Computed values

Compound  Space group  Case  Method  Remark  Result
Cu3PAs  Pmm2  -  SCAN  -  density of states within about 0.2 eV of the Fermi level 0.468 states/eV per atom
scandium tantalum gallium arsenide ScTaGa2As2  F222  +1% biaxial strain in the (100) plane  PBEsol  -  density of states within about 0.2 eV of the Fermi level 0.406 states/eV per atom; energy relative to the unstrained cell 2.648 meV/atom; mean in-plane stress, positive in tension 2.561 GPa
In2AsSb  C222  -  LDA+SOC  -  density of states within about 0.2 eV of the Fermi level 0.414 states/eV per atom; mean Fermi velocity 9.490 10⁵ m/s
tungsten titanium oxide WTiO4  Cmmm  +3% uniaxial strain along [010]  r²SCAN  -  density of states within about 0.2 eV of the Fermi level 0.569 states/eV per atom
niobium molybdenum sulfide NbMoS4  R3m  +1.6% uniaxial strain along [1-100]  PBE+D3(BJ)  -  density of states within about 0.2 eV of the Fermi level 0.421 states/eV per atom; energy relative to the unstrained cell 2.305 meV/atom; uniaxial stress, positive in tension 2.893 GPa
PbSi4C3Ge2  P3m1  -  vdW-DF-cx  -  density of states within about 0.2 eV of the Fermi level 0.149 states/eV per atom
Ru2Co3Ni3 intermetallic  P-4m2  on the lattice of Fe2Co3Ni3  PBE  -  density of states within about 0.2 eV of the Fermi level 1.476 states/eV per atom; spin polarisation near the Fermi level -6.54 %; largest spin moment on one atom 1.228 μB
WRh3 intermetallic  P63/mmc  -  LDA  -  density of states within about 0.2 eV of the Fermi level 0.776 states/eV per atom
Cd2NF  R-3m  +1.5% uniaxial strain along [0001], other dimensions held  r²SCAN  -  density of states within about 0.2 eV of the Fermi level 0.125 states/eV per atom
HfTiSe2Te2  P3m1  -0.5% biaxial strain in the (0001) plane  rev-vdW-DF2  doubtful  density of states within about 0.2 eV of the Fermi level 0.290 states/eV per atom
TaWC2  R-3m  -  r²SCAN  -  density of states within about 0.2 eV of the Fermi level 0.376 states/eV per atom; mean Fermi velocity 7.434 10⁵ m/s
zirconium titanium nitride ZrTi2N3  P-3m1  at 2.5 GPa  PBEsol  -  density of states within about 0.2 eV of the Fermi level 0.351 states/eV per atom